Computed values

Compound & Case & Functional & Remark & Length of the new Si-N bond in the product [Å] \\
\hline
otherwise hydrogen-covered InN(0001) surface & reaction SiH2Cl2(g) + NH2* → NH(SiH2Cl)* + HCl(g) (exchange with a surface group; the two bonds swap partners) at a surface In atom, H adatoms at 0.75 per surface atom, one of them on an adjacent In, 1.30 nm² cell & r2SCAN+rVV10 & the surface rearranged as it relaxed & 1.67 \\